Simulation summary

| compound | symmetry | theory | bulk modulus B0 [GPa] |
|---|---|---|---|
| rhombohedral Ge2 N4 Sn1 | R3m | PBEsol | 205 |
| Sc4InN5 | I4/mmm | PBEsol | 205 |